DFT results

RPBE//r2SCAN+rVV10 predicts that the etch step (*As)2(*AsH)InBr → the surface without it + InBr(g) (InBr leaving; once the site has reacted with 1 HBr) on clean InAs(110) slab (1.57 nm^2 surface supercell) (remark: not checked against measurements; the saddle covers only part of the step) has an activation barrier of 1.68 eV and an overall barrier including desorption (largest rise from any state to a later one) of 1.68 eV.

rev-vdW-DF2//r2SCAN+rVV10 gives the reaction Ge2H5* + H* → GeH2* + GeH4(g) (elimination from an adsorbed fragment; the group's GeH3 leaves with the other site's H, and its Ge atom bonds to that site) at two bonded surface atoms (Ge-Ge2H5 and Ge-H) on otherwise H-covered Si(110) (1.25 nm² cell) (remark: not checked against measurements; the saddle may be that of another motion) a forward barrier, largest rise from a minimum to a saddle point of 2.00 eV and a reverse energy barrier, maximum climb from a local minimum to a saddle point of 0.51 eV.

ωB97M-V//r2SCAN+rVV10 gives the reaction H* + H* → H2(g) (recombinative desorption) at two bonded surface atoms (In-H and As-H) on otherwise clean GaAs(110) surface (periodic surface cell, 1.35 nm²) (remark: r2SCAN+rVV10 missed its lab check on barriers; a higher saddle may lie on the way) an activation barrier of 1.74 eV and an activation energy of the reverse reaction starting from the adsorbed products of 1.77 eV.

HSE06-D3(BJ)//r2SCAN+rVV10 with a ωB97M-V cluster correction gives the reaction O-H* + O-AlMe2* → (O)2AlMe* + CH4 (later ligand exchange; following O-H* + AlMe3 → O-AlMe2* + CH4; the grafted Al is bonded to one O and one OH of the surface) on hydroxylated α-cristobalite SiO2(101) (single silanols, 4.9 OH/nm²) (slab area 1.63 nm² per cell) (remark: r2SCAN+rVV10 missed its lab check on barriers) an activation energy of 0.72 eV and an Ea,rev (from adsorbed products) of 1.62 eV.

HSE06-D3(BJ)//r2SCAN+rVV10 gives the reaction B(C2H5)3(g) + NH2* → NH(B(C2H5)2)* + C2H6(g) (exchange with a surface group; the two bonds swap partners) at a surface Ga atom on otherwise clean GaN(10-10) (a neighbouring N bears H, 1.32 nm² cell) (remark: not checked against measurements) an activation barrier relative to an intermediate of 1.25 eV, an ETS relative to separated reactants of -0.95 eV and an activation energy of the reverse reaction starting from the adsorbed products of 1.26 eV.

RPBE//r2SCAN+rVV10 predicts that the reaction CH3* + H* → CH4(g) (recombinative desorption) at the two atoms of one dimer (C-CH3 and C-H) on diamond(001)-2×1 with H on all other surface sites (periodic surface cell, 1.01 nm²) (remark: r2SCAN+rVV10 missed its lab check on barriers; a higher saddle may lie on the way; the saddle covers only part of the step) has an activation barrier of 3.63 eV and an activation energy of the reverse reaction starting from the adsorbed products of 1.41 eV.

HSE06-D3(BJ)//r2SCAN+rVV10 predicts that the etch step (*Ge)SiH2(OH) + H2O(g) → *GeH + SiH2(OH)2(g) (H2O breaking the last Si-Ge back bond) on (111)-oriented germanium in which every top surface atom carries one H atom (supercell cross-section 1.25 nm²) (remark: r2SCAN+rVV10 missed its lab check on barriers) has a reaction barrier measured from the adsorbed initial state of 1.24 eV, a TS energy relative to isolated reactants of 0.87 eV and a reverse barrier height measured from the adsorbed product state of 1.61 eV.

r2SCAN+rVV10 predicts that the reaction O-H* + SiMe4 → O-SiMe3* + CH4 (first ligand exchange) on hydroxylated α-Al2O3(0001) surface with 15.3 nm⁻² of bridging OH (slab area 1.37 nm² per cell) (remark: this method missed its lab check on barriers) has a ΔE‡ relative to the adsorbed reactants of 2.36 eV, a TS energy relative to isolated reactants of 1.92 eV, an Ea,rev (from adsorbed products) of 1.72 eV and an overall energy barrier including desorption (largest rise from any state to a subsequent one) of 2.36 eV.

rev-vdW-DF2 on r2SCAN+rVV10 geometries predicts that the reaction Ga-O + NH3 → Ga-NH2 + H-O of one molecule with one Ga-O bond in amorphous InGaZnO4 (at one 1.84 Å bond picked as typical, with the attacked Ga bonded to 4 O, and the leaving O to 2 Ga and 1 Zn at angles of 111° and 113° to the bond) (remark: barely checked against measurements; a learned potential made the glass; other bonds change too; probably about 0.2 eV too low, to judge by coupled cluster on molecules; the search is unsure in glasses with a metal; includes the molecule's move from another atom, where it may react more easily; the attacked bond doesn't fully break) has an energy barrier relative to the most stable pre-reaction complex at the bond of 1.56 eV.

rev-vdW-DF2//r2SCAN+rVV10 predicts that the reaction O-H* + Hf(NMe2)4 → O-Hf(NMe2)3* + HNMe2 (first ligand exchange) on hydroxylated wurtzite ZnO(10-10), with 3.0 terminal OH, 3.0 bridging OH and 3.0 H2O per nm² (1.34 nm² cell) (remark: r2SCAN+rVV10 missed its lab check on barriers; a barrierless path may exist) has an activation energy with respect to the adsorbed reactant of -0.01 eV, an ETS relative to separated reactants of -1.19 eV and an activation energy of the reverse reaction starting from the adsorbed products of 0.17 eV.

rev-vdW-DF2//r2SCAN+rVV10 gives the reaction Bi(CH3)3(g) → Bi(CH3)2* + CH3* (dissociative adsorption; Bi(CH3)2 goes to the In atom and CH3 to the P atom) at the two atoms of one dimer (bare In and bare P) on clean InP(001)-2×4 with mixed dimers (2.77 nm² cell) (remark: r2SCAN+rVV10 missed its lab check on barriers) a ΔE‡ relative to the adsorbed reactants of 1.93 eV, a TS energy relative to isolated reactants of 1.40 eV and a reverse activation energy of 2.65 eV.

HSE06-D3(BJ)//r2SCAN+rVV10 gives the reaction O-H* + ZnEt2 → O-ZnEt* + C2H6 (first ligand exchange) on hydroxylated monoclinic ZrO2(001), with 7.5 bridging OH per nm² (slab area 1.07 nm² per cell) (remark: r2SCAN+rVV10 missed its lab check on barriers) a ΔE‡ relative to the adsorbed reactants of 0.58 eV, a TS energy relative to isolated reactants of -0.63 eV, an Ea,rev (from adsorbed products) of 1.67 eV and an overall energy barrier including desorption (largest rise from any state to a subsequent one) of 0.58 eV.

rev-vdW-DF2//r2SCAN+rVV10 gives the ligand transfer F* + SiBr4 → Br* + SiFBr3, which hands Br to a top Zr atom (originally bonded to 6 F) on beta-ZrF4 (100) (1.54 nm^2 surface supercell) (remark: r2SCAN+rVV10 missed its lab check on barriers) a reaction barrier with respect to the adsorbed reactant of 0.85 eV, a transition state energy with respect to the separated reactants of 0.50 eV, an Ea,rev (from the adsorbed products) of 0.88 eV and an overall barrier including desorption (largest rise from any state to a later one) of 0.85 eV.

rev-vdW-DF2//r2SCAN+rVV10 gives the ligand transfer F* + SiBr(CH3)3 → Br* + SiF(CH3)3, which hands Br to a top Li atom (originally bonded to 5 F) on LiF(100) (1.18 nm² cell) (remark: r2SCAN+rVV10 missed its lab check on barriers) a reaction barrier with respect to the adsorbed reactant of 1.30 eV, a transition state energy with respect to the separated reactants of 1.06 eV and an Ea,rev (from the adsorbed products) of 0.69 eV.

rev-vdW-DF2 on r2SCAN+rVV10 geometries predicts that the reaction Se-Se + H2 → Se-H + H-Se of one molecule with one Se-Se bond in vitreous GeSe2 (for the bond that gave the lowest TS in the search) (remark: barely checked against measurements; a learned potential made the glass; probably about 0.2 eV too low, to judge by coupled cluster on molecules; a higher saddle may lie on the way) has an energy barrier relative to the most stable pre-reaction complex at the bond of 0.96 eV.

RPBE//r2SCAN+rVV10 gives the reaction O-H* + O-AlMe(OiPr)* → (O)2Al(OiPr)* + CH4 (later ligand exchange; following O-H* + AlMe2(OiPr) → O-AlMe(OiPr)* + CH4; the grafted Al is bonded to one O and one OH of the surface) on Si(100)-2×1 saturated with coadsorbed OH and H (one pair per dimer, all OH on one side of the row) (slab area 1.18 nm² per cell) (remark: r2SCAN+rVV10 missed its lab check on barriers) an activation energy of 0.74 eV and a reverse energy barrier, maximum climb from a local minimum to a saddle point of 1.49 eV.